{"compound": "Mg2CdSeS2", "space_group": "Cmc2_1", "system": "Sb_{S} defect", "method": "r²SCAN+rVV10, against HSE06's band edges", "defect donor level below the conduction band edge [eV]": 2.19, "EA − EV [eV]": 1.99, "energy separation between the deepest defect level and the nearest band edge [eV]": 1.45}